DFT results

VMoC (I-4m2), (100) surface, 4.2 Å film / r²SCAN / surface energy: 2.13 J/m2
Al2GaYN4 (P3m1, no. 156), neutral V_N (next to 3 Al and 1 Ga), periodic cell with 32 atoms / revPBE / computed widest gap near the Fermi level: 1.982 eV / computed gap between filled and empty levels: 0.000 eV